With AM05, we obtain for trigonal CrV₂MoN₄ [P-3m1] (P-3m1 order with 18% unlike pairs) a density of states within about 0.4 eV of the Fermi energy of 0.393 states/eV per atom.

With optB86b-vdW, we obtain for Mg4La4BiAs3O2 [Amm2] a density of states within about 0.4 eV of the Fermi energy of 0.479 states/eV per atom.

Calculations on orthorhombic ferrosoferric oxide [Cmcm] with optPBE-vdW (remark: not the ground state) yield a density of states within about 0.4 eV of the Fermi energy of 1.117 states/eV per atom, a spin polarization near the Fermi level of -37.74 % and a maximum spin magnetic moment on a single atom of 3.708 Bohr magnetons. In experiments on Fe3O4 (Fd-3m), the ordered moment is 3.6 μB (single crystal, for Fe, 298 K, B (octahedral) site, possibly 1.2% Ti, room temperature uncertain).

Calculations on ZrCo6Si6 [P6/mmm] with DFT-r2SCAN yield a density of states within about 0.4 eV of the Fermi energy of 0.535 states/eV per atom.

With DFT-PBEsol, we obtain for triclinic TaNbCN [P-1] a density of states within about 0.4 eV of the Fermi energy of 0.324 states/eV per atom.

Calculations on tetragonal FePt₃Pd₁₂ [P4/mmm] (at 10 GPa) with SOGGA11 yield a density of states within about 0.4 eV of the Fermi energy of 1.366 states/eV per atom, a spin polarization near the Fermi level of -6.46 % and a maximum spin magnetic moment on a single atom of 3.193 Bohr magnetons.

Calculations on Ta3NbFe4Co4Ga4 [P-43m] (at 4 GPa) with DFT-r2SCAN yield a density of states within about 0.4 eV of the Fermi energy of 0.471 states/eV per atom, a spin polarization near the Fermi level of 74.11 % and a maximum spin magnetic moment on a single atom of 0.701 Bohr magnetons.

Calculations on monoclinic Sn₃Si₃C₄Ge₂ [Cm] (+1.6% biaxial strain in the (001) plane) with DFT-r2SCAN yield a density of states within about 0.4 eV of the Fermi energy of 0.106 states/eV per atom, a strain-induced change in total energy of 6.026 meV/atom and a mean in-plane stress σ_∥ (positive = tensile) of 3.685 GPa.

With OFR2, we obtain for monoclinic Sr₂HfH₈ [C2/m] a density of states within about 0.4 eV of the Fermi energy of 0.108 states/eV per atom.

Calculations on orthorhombic Al₈AsPS₄ [Amm2] with vdW-DF-C09 yield a density of states within about 0.4 eV of the Fermi energy of 0.237 states/eV per atom.

Calculations on Hf6AlGa2N3 [C2/m] with AM05 yield a density of states within about 0.4 eV of the Fermi energy of 0.341 states/eV per atom.

Calculations on hexagonal Hf₅Ga₃ [P6₃/mcm] with optB88-vdW yield a density of states within about 0.4 eV of the Fermi energy of 0.736 states/eV per atom.

With LDA (VWN), we obtain for La3Pt7Pd2 [R-3m] a density of states within about 0.4 eV of the Fermi energy of 0.649 states/eV per atom.

Calculations on orthorhombic IrFeBi₂O₈ [Cmmm] with OFR2 yield a density of states within about 0.4 eV of the Fermi energy of 0.463 states/eV per atom, a spin polarization near the Fermi level of -42.13 % and a maximum spin magnetic moment on a single atom of 3.671 Bohr magnetons.

Calculations on monoclinic Co₃Ni₃Ge₂Si₄ [Pm] (+2.25% shear strain between [100] and [010]) with DFT-r2SCAN yield a density of states within about 0.4 eV of the Fermi energy of 0.498 states/eV per atom, a strain-induced change in total energy of 2.223 meV/atom and a shear stress τ of 2.714 GPa.

With AM05, we obtain for rhombohedral RuCoSi₄ [R-3m] (at 20 GPa) a density of states within about 0.4 eV of the Fermi energy of 0.352 states/eV per atom.

With DFT-r2SCAN, we obtain for TiCoIrPt [P4222] a density of states within about 0.4 eV of the Fermi energy of 0.664 states/eV per atom, a spin polarization near the Fermi level of -33.08 % and a maximum spin magnetic moment on a single atom of 1.921 Bohr magnetons.

With DFT (LDA), we obtain for tetragonal NbW [P4/nmm] a density of states within about 0.4 eV of the Fermi energy of 0.671 states/eV per atom.

Calculations on La6Bi3PS2 [C2/m] with HSE12 yield a density of states within about 0.4 eV of the Fermi energy of 0.294 states/eV per atom.

Calculations on triclinic ZrTa₃Pt₂Ge₄ [P-1] with SG4 yield a density of states within about 0.4 eV of the Fermi energy of 0.384 states/eV per atom.

With HSE06+D3(BJ), we obtain for NbPt3S8 [P-3m1] (+3.6% biaxial strain in the (0001) plane, other dimensions held) a density of states within about 0.4 eV of the Fermi energy of 0.149 states/eV per atom.

With DFT-PBEsol, we obtain for La2NiSb [Pnma] (+2% uniaxial strain along [001]) a density of states within about 0.4 eV of the Fermi energy of 0.844 states/eV per atom, a strain-induced change in total energy of 1.541 meV/atom and a σ (uniaxial, tension positive) of 0.938 GPa.

With HISS, we obtain for orthorhombic Co₇Ni₅ [Pmm2] (remark: doubtful: the cell isn't fully relaxed) a density of states within about 0.4 eV of the Fermi energy of 0.277 states/eV per atom, a spin polarization near the Fermi level of -21.28 % and a maximum spin magnetic moment on a single atom of 2.323 Bohr magnetons.

Calculations on SrCo2GeP [Cm] with DFT (LDA) yield a density of states within about 0.4 eV of the Fermi energy of 0.762 states/eV per atom and a maximum spin magnetic moment on a single atom of 0.003 Bohr magnetons.